DFT results

Calculations on wurtzite MnSe with r²SCAN yield an E_f of -0.94 eV/atom. Experimentally, MnSe (Fm-3m) has a formation enthalpy of -172 kJ/mol.

Calculations on ordered Zr0.5Ti0.5Zn2 in F-43m with r²SCAN yield a calculated VBM–CBM gap of 0.00 eV.

Calculations on Pb2PtI6 in C2/m with r²SCAN+rVV10 yield a magnetization M of 0.00 μB per atom.

Calculations on HfTaFe3Co in R3m with r²SCAN yield a largest local moment of 2.43 μ_B, a volume magnetization μ_0M of 0.98 T, a magnitude of the spin polarization at the Fermi level of 22 % and a FM stabilisation energy against the most favourable competing order of 28.4 meV per magnetic atom.

With r²SCAN+rVV10, we obtain for Cs2PdAs2 in Cmcm a magnetization M of 0.16 μB per atom.

With r²SCAN, we obtain for SrCuMnF7 in C2/c an E_f of -2.94 eV/atom.

Calculations on Ba5O3I4 in Imm2 with r²SCAN+rVV10 yield a magnetization M of 0.00 μB per atom.

Calculations on vacancy-ordered double perovskite Cs2TiI6 (gap: HSE06) with the Bethe-Salpeter equation (on r²SCAN's bands, from HSE06's gap) yield an optical gap (first bright exciton, based on the HSE06 fundamental gap) of 1.43 eV.